Simulation summary

## bare Mo(110), reaction C4H10O3P* → C4H10O2P* + O* at a full inhibitor layer of butylphosphonic acid (bound by BuPO3H2 → PC4H10O3* + ½ H2; 5.9 per nm²), 1.54 nm² cell
transition-state theory on optB88-vdW//r2SCAN+rVV10 results
remark: r2SCAN+rVV10 missed its lab check on layers' densities and losses; a structure isn't fully relaxed; other bonds change too; the products may lie far above their lowest places
log10(k_rev/s⁻¹) at 250 °C: 0.8

## bare Cu(111), reaction [C4H9S]* + Hf(MeCp)2Me(OMe) → Me* + [C4H9S]Hf(MeCp)2(OMe)* (Hf(MeCp)2Me(OMe) = methoxo(methyl)bis(methylcyclopentadienyl)hafnium) at a full inhibitor layer of butanethiol (bound by BuSH → C4H9S* + ½ H2; 6.1 per nm²), 1.48 nm² cell, gas at 10 Pa
transition-state theory on optB88-vdW//r2SCAN+rVV10 results
remark: not checked against measurements; a higher saddle may lie on the way; a product has no bond to the surface, and might desorb; a surface atom is drawn up, over an unknown barrier; an inhibitor lifts off the surface, over an unknown barrier; from a constrained structure, not a true saddle; includes a rearrangement of the surface; the top may be a constrained point on the way into the layer; with estimated vibrations
log10(k_rev/s⁻¹) at 250 °C: 4.4

## amorphous HfO2 film surface with an areal OH density of 6.7/nm², reaction [C6H5S]* + HfCl4 → Cl* + [C6H5S]HfCl3 at a full inhibitor layer of benzenethiol (bound by PhSH + OH* → C6H5S* + H2O; 4.2 per nm²), 1.19 nm² supercell, gas pressure 10 Pa
transition-state theory on HSE06-D3(BJ)//r2SCAN+rVV10 results
remark: not checked against measurements; in the adsorbed product the ligand only bridges to the surface; one patch of a glass that a learned potential made; other bonds change too; with estimated vibrations
log10(k_rev/s⁻¹) at 250 °C: 6.1
Arrhenius activation energy for product desorption into the gas phase at 250 °C: 1.01 eV
base-10 logarithm of the product desorption rate constant in s⁻¹ at 250 °C: 9.9

## bare tungsten(110), reaction MoOF4 → MoF4* + O* at a full inhibitor layer of acetic acid (bound by AcOH → C2H3O2* + ½ H2; 7.4 per nm²), 1.48 nm² supercell, gas pressure 10 Pa
transition-state theory on optB88-vdW//r2SCAN+rVV10 results
remark: not checked against measurements; each molecule is taken to wait as the bound ion; from a constrained structure, not a true saddle; the inhibitors move aside, over an unknown barrier; with estimated vibrations
log10(k_rev/s⁻¹) at 400 °C: -3.7

## amorphous Al2O3 with 7.2 OH per nm², reaction O-H* + GeCl4 → O-GeCl3* + HCl, 1.11 nm² cell, gas at 10 Pa
transition-state theory on r2SCAN+rVV10 results
remark: this method missed its lab check on sticking probabilities; one patch of a glass that a learned potential made; the slab has a lower form
log10(k_rev/s⁻¹) at 250 °C: 9.4
log10 of the reactive sticking probability at 250 °C: 0.0

## bare ruthenium(0001), reaction RuO4 → RuO3* + O* at a full inhibitor layer of ethanethiol (bound by EtSH → C2H5S* + ½ H2; 6.3 per nm²), 1.57 nm² supercell, gas pressure 10 Pa
transition-state theory on rev-vdW-DF2//r2SCAN+rVV10 results
remark: not checked against measurements; each molecule is taken to wait as the bound ion; from a constrained structure, not a true saddle; the inhibitors move aside, over an unknown barrier; the rate leaves out the wait in a deeper state, so may be far too fast; the top may be a constrained point on the way into the layer; with estimated vibrations
log10(k_rev/s⁻¹) at 250 °C: -8.6
log10 of the reactive sticking probability at 250 °C: -4.9

## a-Si3N4 with 4.3 NH2/nm² and 4.3 NH/nm², reaction N-H* + HfI4 → N-HfI3* + HI, 1.16 nm² supercell, gas pressure 10 Pa
transition-state theory on ωB97M-V//r2SCAN+rVV10 results
remark: r2SCAN+rVV10 missed its lab check on sticking probabilities; its edge-sharing tetrahedra may be unusually reactive; one patch of a glass that a learned potential made; other bonds change too; the adsorbed by-product has given its proton to another atom; the slab has a lower form
log10(k_rev/s⁻¹) at 250 °C: 4.6

## bare TiN(100) surface, reaction [CO2]H* + RuO4 → [CO2]ORuO2(OH)* at a full inhibitor layer of HCOOH (bound by HCOOH → CHO2* + ½ H2; 5.6 per nm²), 1.78 nm² supercell, gas pressure 10 Pa
transition-state theory on optB88-vdW//r2SCAN+rVV10 results
remark: not checked against measurements; its electronic state is in doubt; with estimated vibrations
log10(k_rev/s⁻¹) at 250 °C: -4.7
log10 of the reactive sticking probability at 250 °C: -2.6